DFT results

* the reaction CH3NC* + O* → CH2NC* + OH* on Ru(0001): optB88-vdW//rev-vdW-DF2 (remark: not checked against measurements) reaction energy relative to isolated adsorbed species, without coadsorbate interactions 0.76 eV
* the reaction SiCl2I* → SiClI* + Cl* on Si-terminated CoSi2(111): rev-vdW-DF2 (remark: not checked against measurements) reaction energy relative to isolated adsorbed species, without coadsorbate interactions 0.03 eV
* non-crystalline RuO$_{2}$ skin on Ru(0001) carrying 3.8 OH groups per nm² (native oxide of ruthenium, modelled), reaction [C4H12NSi]* + Ru(tmm)(CO)3 → [C4H12NSi]Ru(tmm)(CO)2* + CO (Ru(tmm)(CO)3 = tricarbonyl(trimethylenemethane)ruthenium) at a full inhibitor layer of bis(dimethylamino)dimethylsilane (bound by SiMe2(NMe2)2 + H* → SiC4H12N* + C2H7N; 1.9 per nm²), less one molecule per cell,, 1.57 nm² of surface per supercell: rev-vdW-DF2//r²SCAN+rVV10 (remark: not checked against measurements; its electronic state is in doubt; one patch of a glass that a learned potential made) final-state energy with products adsorbed, relative to reactants at infinite separation 0.89 eV
* SiF$_{2}$CH$_{3}$(ads) → CH$_{3}$(ads) + SiF$_{2}$(ads) on hexagonal MoSi$_{2}$(10$\bar{1}$1) (Si termination): r²SCAN+rVV10//rev-vdW-DF2 (remark: not checked against measurements) reaction energy relative to isolated adsorbed species, without coadsorbate interactions -0.44 eV
* decomposition of surface-bound MoO(C$_{2}$H$_{5}$)Cl$_{2}$ to surface-bound MoO(C$_{2}$H$_{4}$)Cl$_{2}$ and hydrogen adatom on Mo(110): rev-vdW-DF2 (remark: this method puts whole depositions too far uphill) reaction energy relative to isolated adsorbed species, without coadsorbate interactions -0.72 eV
* the reaction HCOO* → CO2* + H* on Ir(111) precovered with 13.6 F per nm², 1.03 nm² cell: r²SCAN+rVV10//rev-vdW-DF2 (remark: not checked against measurements) reaction energy relative to isolated adsorbed species, without coadsorbate interactions 0.34 eV
* pristine (110) surface of NiAl, reaction [C6H6N]* + HfCl4 → Cl* + [C6H6N]HfCl3 at a full inhibitor layer of aniline (bound by aniline → C6H6N* + ½ H2; 4.3 per nm²), 0.92 nm² of surface per supercell: optB88-vdW//r²SCAN+rVV10 (remark: not checked against measurements) overall reaction energy, separated reactants to separated products 0.79 eV
* clean Cu(111) surface, reaction SiMe3(NMe2) → SiMe3* + NMe2* (SiMe3(NMe2) = (dimethylamino)trimethylsilane), 0.88 nm² of surface per supercell: optB88-vdW//r²SCAN+rVV10 (remark: not checked against measurements) final-state energy with products adsorbed, relative to reactants at infinite separation -0.10 eV
* a-SiO$_{2}$ with a surface OH coverage of 4.1 per nm², reaction C3H9OSi* + H* → C3H10OSi at a full inhibitor layer of (diethylamino)trimethylsilane (bound by SiMe3(NEt2) + H* → SiC3H9* + C4H11N; 2.8 per nm²), 1.45 nm² of surface per supercell: ωB97M-V//r²SCAN+rVV10 (remark: r2SCAN+rVV10 missed its lab check on layers' densities and losses; one patch of a glass that a learned potential made; the slab has a lower form) ΔE$_{rxn}$ to the adsorbed products 1.45 eV, reaction energy to the separated products 2.17 eV, desorption energy of the gaseous by-product 0.72 eV
* (2×1)-reconstructed Si(100) carrying one H on every dimer atom, etch step (*Si)2(*SiH)SiH + F2(g) → (*Si)2(*SiH)SiF + HF(g) (F2 replacing H), periodic surface cell, 1.18 nm² in area: HSE06-D3(BJ)//r²SCAN+rVV10 (remark: not checked against measurements) overall reaction energy, separated reactants to separated products -6.67 eV, energy of reaction from the isolated reactants to the adsorbed products, without desorption -6.99 eV, product desorption energy 0.33 eV
* surface reaction CHNH* → CH* + NH* on the Si termination of TiSi(210) indexed with b < c < a: r²SCAN+rVV10//rev-vdW-DF2 (remark: not checked against measurements) reaction energy relative to isolated adsorbed species, without coadsorbate interactions -0.98 eV
* Si$_{27}$C$_{18}$O$_{45}$H$_{54}$ model of organosilicate glass (SiCOH) with a methyl-to-silicon ratio of 2:3, reaction Si-O + H2O → Si-OH + H-O of one molecule with one Si-O bond, minimum over the sampled bonds of this type: PBE0-D3(BJ) on r²SCAN+rVV10 geometries (remark: the same calculation in r2SCAN+rVV10 missed its lab check on reaction energies; the glass is a bond-switching model) energy of reaction from the separated gas molecule and glass, negative when energetically favored -0.41 eV